{"formula": "AlHMe2 adsorbed on bare cubic TaN(100), distorted", "case": "molecularly adsorbed at 0.65 per nm²", "xc": "rev-vdW-DF2", "remark": "the thin slab distorts; the surface is metastable, as it has a lower form", "shortest bond length between an H atom of the adsorbate and an Ta atom of the surface [Å]": 1.94}